Computed values

spinel Y2CdS4; r2SCAN meta-GGA; crystal density: 3.91 g/cm^3; formation energy with respect to competing phases: -3 meV/atom; crystal binding energy relative to isolated atoms: 4.97 eV per atom [experiment: density 3.94 g/cm³ (spinel, calculated from X-ray cell)]
Zn3Al2SeS5 [No. 146], bands: hse06, direction: fastest, kelvin: 300, field: 100, length: 50; ensemble Monte Carlo (on r²SCAN's valleys corrected by HSE06); average electron transit velocity for the first 50 nm traveled in a 100 kV/cm field: 1.68 10⁷ cm/s; Monte Carlo electron mobility along the field: 320 cm²/Vs
YRuSi2 [No. 11]; DFT (PBEsol); magnetic moment per atom: 0.00 μB/atom
Mg3CdSe4 [No. 215], Na_{Cd} defect; the study of a defect (r²SCAN+rVV10, against HSE06's band edges, with one trapped carrier's self-interaction removed); defect formation energy at mid-gap under the most favorable growth conditions: 0.65 eV
Th2Zn2Te [No. 166], (0001) facet; r2SCAN meta-GGA; ΔE_ads of undissociated H2 at the r²SCAN level: -0.19 eV
CdCN2 [I-42d]; HSE06 hybrid DFT; theoretical band gap: 3.78 eV
AuCu3-type YIn3 [No. 221]; r²SCAN+rVV10; E_form: -0.55 eV per atom
MgCdTe2 [P-4m2]; r2SCAN meta-GGA; magnetic moment per atom: 0.00 μB/atom
Ti2FeIrSb2 [No. 160]; r2SCAN meta-GGA (remark: the magnetic order is undecided); maximum local moment m_max: 1.90 μ_B; spontaneous magnetization: 0.10 T; magnitude of the spin polarization at the Fermi level: 83 %; FM stabilisation energy against the most favourable competing order: 0.0 meV per magnetic atom
Sr3Fe2TeO9 [No. 164]; r2SCAN meta-GGA; maximum local moment m_max: 3.69 μ_B; spontaneous magnetization: 0.00 T; FM stabilisation energy against the most favourable competing order: -337 meV per magnetic atom
SrSn3Te4 [No. 166], (01-18) facet; r²SCAN+rVV10; surface energy σ: 0.32 J/m²
AgZnInTe3 [Cm]; HSE06 hybrid DFT; theoretical direct band gap: 0.97 eV
ZrMoCr [No. 74]; r2SCAN meta-GGA; elongation of the equilibrium crystal shape: 1.04; flatness of the crystal's equilibrium form: 1.01; area-weighted mean surface energy from the Wulff construction: 2.38 J/m²; ΔE_f (5 nm particle): 0.323 eV per atom; sphericity Ψ of the equilibrium particle shape: 0.97
NiSbS3 [No. 12]; r²SCAN+rVV10; theoretical isolated monolayer bandgap: 0.68 eV
Al2SiS [No. 122]; HSE06+D3; magnetic moment per atom: 0.00 μB/atom
Mn2Al [No. 139], (103) facet, slab: large; r2SCAN meta-GGA; ΔE_F* (r2SCAN): -1.425 eV
Co10GaB3 [No. 225], (100) facet; r2SCAN meta-GGA; E_vac − E_F: 4.69 eV
Mg2Ni3P [No. 166]; r2SCAN meta-GGA; magnetic moment per atom: 0.00 μB/atom
BaLuCuS3 [No. 63]; r2SCAN meta-GGA; E_form: -1.96 eV per atom
ZnBe2Se3 [No. 9], In_{Zn} defect; the study of a defect in HSE06 (with r²SCAN's lattice and size correction); E_C − E_D (HSE06): 0.71 eV; HSE06 defect acceptor level above the VBM: 2.92 eV; deepest defect transition level measured from the nearer of the VBM and CBM (HSE06): 0.71 eV
Cu8MgMn7O16 [P-1]; r²SCAN+U; shear modulus μ: 47 GPa; elastic modulus (E): 127 GPa
dolomite CaMg(CO3)2 [No. 148], ion: Mn2+, site: Ca; r²SCAN+U, scaled to measurement; Mn²⁺ luminescence energy from r2SCAN+U: 2.101 eV
AgMg2GaS4 [I-42m], (102) surface; the study of adsorption in HSE06 (starting from r²SCAN's structures); adsorption energy E_ads of CO calculated with the HSE06 hybrid functional: -0.43 eV
Ta5Mo4Fe [No. 123], (111) facet; r2SCAN meta-GGA; E_vac − E_F: 4.49 eV